Simulation summary

We ran vdW-DF3-opt2 on the (001) surface of SrPdIn [Pnma] (4.2 Å film) (remark: doubtful) and found that its electronic DOS in a window of about ±0.2 eV centered on the Fermi energy is 0.679 states/eV per atom. When tetragonal ordered Cs₀.₅Rb₀.₅CuF₃ [I422, no. 97] is calculated with PBEsol, the polycrystalline transverse sound velocity is 1.920 km s⁻¹ and the Debye temperature from elastic constants is 256.6 K. We ran HSE06 on a neutral N monovacancy (site 2 of 4) in monoclinic tungsten nitride W₂N₃ [Cm, no. 8] (30-atom supercell, W-rich conditions) (remark: doubtful: it includes the strain energy of another functional's geometry) and found that its energy of formation is 2.0 eV. We ran PBEsol on a (11-20)-oriented surface of hexagonal AlC₂Nb₄Si [P-6m2, no. 187] (d_slab = 4.7 Å) and found that its γ_surf is 2.7 J m-2. When trigonal terbium aluminum silicide TbAl₂Si₂ [P-3m1, no. 164] is calculated with SevenNet-l3i5 (machine-learned potential), the formation enthalpy is -0.4 eV atom⁻¹. We ran PBEsol on the neutral H interstitial in trigonal nickel rhodium fluoride NiRhF₆ [P312, no. 149] (periodic cell with 24 atoms) (remark: doubtful: the moment doesn't fit the electron count, so bands are partly filled on this k-mesh) and found that its electronic DOS in a window of about ±0.4 eV centered on the Fermi energy is 0.671 states/eV per atom, its spin polarization near the Fermi level is -28.64 %, its total spin moment per cell is 7.441 μ_B and its largest atomic spin magnetic moment is 1.688 μ_B. When orthorhombic ruthenium iridium silicide RuIr₃Si₂ [Pmc2₁, no. 26] is calculated with PET-MAD-S 1.6 (machine-learned potential), the G_Hill is 101.2 GPa, the VRH-averaged elastic modulus E is 267.9 GPa and the Poisson's ratio (Voigt–Reuss–Hill average) is 0.324. We ran LDA on trigonal ordered Mg₀.₅Cd₀.₂₅Hg₀.₂₅Se [P3m1, no. 156] and found that its harmonic average of the effective mass of holes over crystal directions is 0.139 m_0. When a substitutional vanadium impurity at the Ge site in hexagonal hafnium germanide Hf₅Ge₃ [P6₃/mcm, no. 193] (sublattice concentration 1/12) is calculated with r2SCAN, the cell length a is 7.957 Å, the unit-cell parameter c is 5.562 Å, the ⟨dNN⟩ (dopant site, 11-fold coordination) is 2.862 Å and the atomic volume change ΔΩ/Ω0 is 0.508 %. We ran HSE06 on a substitutional vanadium impurity at the Ti site in tetragonal Ti-Nb-Mo compound TiNb₂Mo₅ [I4/mmm, no. 139] (sublattice concentration 1/4) and found that its electronic DOS in a window of about ±0.4 eV centered on the Fermi energy is 0.599 states/eV per atom. We ran HISS on a (11-20)-cut slab of lanthanum gold arsenide LaAuAs (roughly 9 angstroms thick, using the ordered phase's crystallographic axes) and found that its computed band gap Eg is 0.0 eV. We ran WC on a neutral Ta-on-Mo antisite in TaMoCN [P-3m1] (32-atom cell) and found that its electronic DOS in a window of about ±0.4 eV centered on the Fermi energy is 0.306 states/eV per atom. We ran HSE06 on trigonal AgF₆Te [P-31c, no. 163] (remark: doubtful: this method may have relaxed the cell to another structure than the given one) and found that its electronic DOS in a window of about ±0.4 eV centered on the Fermi energy is 0.201 states/eV per atom. When a substitutional W impurity at the Nb site in tetragonal Mg-Nb-Ir compound MgNb₂Ir₂ [P4/mbm, no. 127] (sublattice concentration 1/12) is calculated with LDA, the electronic DOS in a window of about ±0.4 eV centered on the Fermi energy is 0.633 states/eV per atom. We ran LDA on a neutral In monovacancy (site 1 of 6) in monoclinic As₄In₆NP [Pm, no. 6] (periodic cell with 24 atoms) (remark: doubtful) and found that its total spin moment per cell is 0.000 μ_B and its largest atomic spin magnetic moment is 0.000 μ_B. When monoclinic gold gallium antimonide Au₈Ga₂Sb [C2/m, no. 12] is calculated with HSE06, the volume is 18 Å³/atom. When tetragonal calcium lanthanum tin oxide CaLa₂SnO [P4/mmm, no. 123] is calculated with MS-B86bl, the electronic DOS in a window of about ±0.4 eV centered on the Fermi energy is 0.731 states/eV per atom. When Ba2Mg4Te5S [C2] is calculated with PBEsol, the formation enthalpy is -1.2 eV atom⁻¹. We ran r2SCAN on the (010) surface of Y6AuSe5 [C2/m] (18.2 Å film) (remark: doubtful: it includes the strain energy of another functional's geometry) and found that its γ_surf is 0.9 J m-2. We ran r2SCAN on a neutral O interstitial in Cd2Zn2SeTe3 [Pm] (32-atom cell, from the pure elements) and found that its energy of formation is -0.3 eV. We ran LDA on a substitutional C impurity at the N site in tetragonal Al₂NP [P-4m2, no. 115] (sublattice concentration 1/8) and found that its electronic DOS in a window of about ±0.4 eV centered on the Fermi energy is 0.199 states/eV per atom. We ran r2SCAN on a substitutional In impurity at the Sn site (site 1 of 3) in monoclinic ordered Sn₀.₁₈₇₅Ge₀.₈₁₂₅ [Cm, no. 8] (sublattice concentration 1/6) and found that its cell length a is 14.25 Å, its unit-cell parameter b is 8.294 Å, its unit-cell parameter c is 7.184 Å, its ⟨dNN⟩ (dopant site, 4-fold coordination) is 2.623 Å and its atomic volume change ΔΩ/Ω0 is -0.131 %. We ran HSE06+D3(BJ) on monoclinic tantalum palladium nickel telluride TaPdNiTe₃ [P2₁/m, no. 11] and found that its electronic DOS in a window of about ±0.4 eV centered on the Fermi energy is 0.295 states/eV per atom. When Cd substituting for Fe in cubic perovskite SrFeO3 [Pm-3m] (1 in 7) is calculated with r2SCAN+rVV10, the substitutional energy is 3.0 eV. We ran r2SCAN on a (10-10)-oriented surface of trigonal Y-Ga-Al compound YGa₃Al₂ [P-3m1, no. 164] (d_slab = 3.9 Å) (remark: doubtful) and found that its electronic DOS in a window of about ±0.2 eV centered on the Fermi energy is 0.348 states/eV per atom. We ran PBEsol on a (100)-oriented surface of tetragonal scandium titanium tin oxide Sc₂Ti₂Sn₂O [I4/mmm, no. 139] (d_slab = 4.1 Å) and found that its γ_surf is 1.5 J m-2. We ran r2SCAN on a (010)-oriented surface of orthorhombic scandium nickel germanide ScNiGe [Pnma, no. 62] (d_slab = 4.0 Å) and found that its avg. NN distance rNN is 2.415 Å, its film thickness measured between the outermost atomic centers is 2.263 Å and its minimum interatomic distance is 2.365 Å. We ran PBEsol on a neutral Sb monovacancy (10-fold site) in orthorhombic hafnium antimonide Hf₅Sb₃ [Fmmm, no. 69] (periodic cell with 32 atoms) and found that its electronic DOS in a window of about ±0.4 eV centered on the Fermi energy is 0.678 states/eV per atom. When orthorhombic rubidium lead oxide Rb₂PbO₃ [Pnma, no. 62] is calculated with HSE06, the computed largest energy gap near the Fermi level is 2.774 eV and the computed electronic gap between occupied and empty levels is 2.774 eV. We ran LDA on a (110)-oriented surface of tetragonal Y-Sc-Pd compound YScPd₂ [P4/mmm, no. 123] (d_slab = 9.5 Å) (remark: doubtful) and found that its electronic DOS in a window of about ±0.2 eV centered on the Fermi energy is 0.705 states/eV per atom. When a (110)-oriented surface of tetragonal Ba-Rh compound Ba₂Rh [P4₂/mnm, no. 136] (d_slab = 10.1 Å) is calculated with r2SCAN, the γ_surf is 0.3 J m-2. We ran mBEEF on Heusler AlNbRu₂ and found that its electronic DOS in a window of about ±0.4 eV centered on the Fermi energy is 0.063 states/eV per atom.